Computed values

| Formula | Symmetry | System | Method | Near-Fermi-level density of states (DOS, window half-width ≈ 0.2 eV) [states/eV per atom] |
|---|---|---|---|---|
| orthorhombic BaPb | Cmcm | (010) surface plane, 12.9 Å film | DFT (PBE) | 0.370 |